Calculated properties

Crystal  Space group  Case  Method  Remark  Result
tetragonal O4SiZr  I41/amd, #141  interstitial As diffusion, path: the lowest for long-range travel along one line, charge -1  hybrid DFT (HSE06)  not checked against measurements  migration energy 0.61 eV
adsorbed SiHCl2 on Ir(111)  -  -  rev-vdW-DF2  this method missed its lab check  E_form (ref. HCl(g), SiH4(g), H2(g)) -3.33 eV
wurtzite AlN co-doped with Zn (25% of cation sites) and Sn (25% of cation sites)  -  cell and ions relaxed to zero stress, single Al24Zn12Sn12N48 SQS cell  DFT (r2SCAN)  the same calculation in r2SCAN+rVV10 missed its lab check  optical dielectric constant normal to the c-axis 5.53; electronic contribution-only relative permittivity ε∞,33, 3 ∥ c 5.79
non-crystalline Al2O3 with 7.2 OH nm⁻², on which O-H* + WCl5 → O-WCl4* + HCl has taken place  -  H2 adsorbed, A = 1.11 nm², P = 10 Pa  transition-state theory on HSE06-D3(BJ)//r2SCAN+rVV10  not checked against measurements; one patch of a glass that a learned potential made; the precursor's own reaction is doubtful; the slab has a lower form  log10 θeq of the intact molecule at 250 °C, neglecting reactions -9.8
monoclinic (P21/c) ZrO2 with Mo on 6.25% of the cation sites and compensating vacancies on 3.12% of the cation sites  -  stress-free, one quasi-random Zr29Mo2O64 cell  DFT-LDA  -  mean static dielectric constant at fixed strain 20.5; smallest principal value of εr^S (static) 17.4; intermediate principal static dielectric constant at constant strain 21.6; largest principal static relative permittivity ε^S 22.6
amorphous InGaZnO4 cooled from the melt at 3 K/ps  -  H atom (of a hydroxyl; nearest O at 0.987 and 1.79 Å; its O has Ga at 1.97 Å (which has 5 O), In at 2.14 Å (5 O)) at an O vacancy holding two H (charge +2; as one H on metal and a hydroxyl; the missing O was bonded to 3 In and 1 Zn; nearest metals In at 2.1 Å, In at 2.1 Å, In at 2.6 Å, Zn at 2.7 Å and Ga at 3.2 Å)  DFT (r2SCAN)  such values missed their lab check, which had only other elements; a learned potential made the glass  NQCC C_Q for ²H 0.227 MHz; electric field gradient asymmetry parameter 0.06
bare W(110) surface  -  O atom (in C2H5O; bonded to C, and to W of the surface) of reacted Si(OEt)4 (split into C6H15O3Si (on W) and C2H5O (on W)), adsorbed at an areal density of 0.88/nm²  RPBE ΔSCF on r2SCAN+rVV10 geometries  not checked against measurements; other products may be lower  core-level O 1s binding-energy shift (relative to O bonded to C and Si in gaseous Si(OEt)4, after adding the adsorbate-free surface's work function) -1.67 eV
amorphous SiOCN with 11 at.% H (Si40O40N18C10H14 model)  -  one HCl molecule  r2SCAN on r2SCAN+rVV10 geometries  not checked against measurements; the glass is a bond-switching model; for the intact gas, which may also react with the glass  median activation energy of permeability for 5 model cells (peak of the lowest-barrier path across the glass, gas-phase reference) 1.37 eV; median percolation barrier for diffusion through 5 glass cells, each measured from its deepest site 1.67 eV
biaxially strained H-covered Si(001)-(2×1), ε = −3.0%  -  reaction H* + H* → H2(g) (recombinative desorption) with one atom from each of two neighbouring top atoms that aren't dimerised (SiH-H and SiH-H), 2.22 nm² surface cell  r2SCAN+rVV10  not checked against measurements  E_rxn to fully separated products 0.13 eV; reaction energy with products still adsorbed 0.10 eV; ΔE_des of the gaseous product 0.03 eV
pseudomorphic Fe overlayer on Pd(111)  -  -  RPBE  the same calculation in r2SCAN+rVV10 missed its lab check on wetting; the slab's magnetism may be an artefact  layer 1 addition energy per atom, relative to the equilibrium bulk metal (negative: wets) 0.35 eV; formation energy per atom of monolayer 2 relative to the unstrained bulk metal 0.11 eV; formation energy per atom of monolayer 3 relative to the unstrained bulk metal 0.19 eV; γ(1 ML/substrate) − γ(bare substrate), with μ_metal = E_bulk 0.82 J/m^2; −E_ads per atom for the first monolayer, relative to free atoms (positive = bound) 3.92 eV; energy per atom for the first ML to go subsurface, under the outermost substrate layer -0.75 eV
Ge  -  interstitial W diffusion, path: the lowest for long-range travel, charge 0  DFT (r2SCAN)  a change of spin could lower the barrier; a rival form or path lies close; this method missed its lab check  lowest principal value of the migration dipole tensor, P_saddle − ⟨P_ground⟩ with the ground state averaged over its orientations (positive when it dilates the lattice) 5.8 eV; second-largest eigenvalue of the migration dipole tensor P_sad − ⟨Pgs⟩, ground state averaged over its orientations, positive sign for dilation 6.4 eV; largest principal value of the saddle-point elastic dipole tensor relative to the orientationally averaged ground-state dipole tensor (positive for lattice expansion) 13.3 eV
single Ru adatom on a 1-ML pseudomorphic Ni overlayer on Cu(111)  -  -  transition-state theory on PBEsol  not checked against measurements; the added element's arrangement is assumed  single-path hopping rate in the most favourable direction at 25 °C 4.1e+10 s⁻¹; single-path hopping rate in the most favourable direction at 100 °C 9.6e+10 s⁻¹